BaIn4Sn3 [P4/mmm]
functional: DFT (PBE)
electronic density of states near the Fermi level (within about 0.2 eV): 0.565 states/eV per atom

MoRe [P3m1], at 16 GPa
functional: r2SCAN meta-GGA
electronic density of states near the Fermi level (within about 0.2 eV): 1.029 states/eV per atom
mean Fermi speed: 4.013 10⁵ m/s

WTe2 (tungsten ditelluride), 2D sheet, under an in-plane biaxial strain of +1.6%
functional: DFT (PBEsol)
electronic density of states near the Fermi level (within about 0.2 eV): 0.152 states/eV per atom
strain energy: 7.589 meV per atom
mean in-plane 2D stress (positive = tensile): 2.077 N/m

NaAlSi [P4/nmm], +0.75% isotropic strain within the (001) plane
functional: DFT-LDA
electronic density of states near the Fermi level (within about 0.2 eV): 0.140 states/eV per atom
strain energy: 0.687 meV per atom
average in-plane stress (σxx + σyy)/2 (tensile > 0): 0.823 GPa

TaSiC2 [P3m1], in the unit cell of VSiC2
functional: DFT (PBE)
electronic density of states near the Fermi level (within about 0.2 eV): 0.258 states/eV per atom

ordered W0.5Mo0.5Rh3 [P-6m2]
functional: DFT (PBEsol)
electronic density of states near the Fermi level (within about 0.2 eV): 0.776 states/eV per atom

PtCoAl4 [P4/mmm]
functional: DFT (PBEsol)
electronic density of states near the Fermi level (within about 0.2 eV): 0.479 states/eV per atom

CuCdGaO3 [P3m1], at 4 GPa
functional: DFT (PBEsol)
remark: doubtful: the average over energy may be far from the value at the Fermi level itself, and can even change the other way
electronic density of states near the Fermi level (within about 0.2 eV): 0.572 states/eV per atom

Si2CGe [R3m], +4.5% biaxial strain in the (0001) plane
functional: r2SCAN meta-GGA
electronic density of states near the Fermi level (within about 0.2 eV): 0.053 states/eV per atom

Ag3Cu3Sn2 [Pmm2], -1.5% biaxial strain in the (100) plane
functional: DFT (PBE)
electronic density of states near the Fermi level (within about 0.2 eV): 0.265 states/eV per atom
average in-plane stress (σxx + σyy)/2 (tensile > 0): -1.682 GPa

body-centered cubic molybdenum
functional: DFT (PBE)
electronic density of states near the Fermi level (within about 0.2 eV): 0.639 states/eV per atom
mean Fermi speed: 7.756 10⁵ m/s
Hill shear modulus: 120.9 GPa
Hill-averaged Young's modulus: 313.6 GPa
C11: 458.7 GPa
C12: 156.5 GPa
experiment: shear modulus = 123 GPa (isotropic-solid value), Young's modulus = 320 GPa (fiber), C11 = 460 GPa (single crystal, 293 K, ultrasonic), C12 = 176 GPa (single crystal, 293 K, ultrasonic)

CrPbSTe [R3m]
functional: r2SCAN meta-GGA
remark: not the ground state
electronic density of states near the Fermi level (within about 0.2 eV): 0.347 states/eV per atom
mean Fermi speed: 5.269 10⁵ m/s
electron spin polarization in an energy window around EF: 31.22 %
largest local magnetic moment (spin contribution): 3.148 μ_B

Sm2AuAgSb4 [P-4m2]
functional: DFT (PBEsol)
remark: not the ground state
electronic density of states near the Fermi level (within about 0.2 eV): 2.157 states/eV per atom
electron spin polarization in an energy window around EF: 79.41 %
largest local magnetic moment (spin contribution): 5.526 μ_B

BaNb3O6 [R3m], -1% [0001] uniaxial strain
functional: DFT (PBEsol)
electronic density of states near the Fermi level (within about 0.2 eV): 0.331 states/eV per atom
strain energy: 1.446 meV per atom
uniaxial stress σ (positive in tension): -3.955 GPa

Ir3Ni3GeSi2 [P-6], -1.5% isotropic strain within the (0001) plane
functional: DFT (PBE)
electronic density of states near the Fermi level (within about 0.2 eV): 0.543 states/eV per atom
strain energy: 4.482 meV per atom
average in-plane stress (σxx + σyy)/2 (tensile > 0): -3.884 GPa

TaNb2C3 [P-3m1], on the lattice of TaNb2N3
functional: AM05
electronic density of states near the Fermi level (within about 0.2 eV): 0.324 states/eV per atom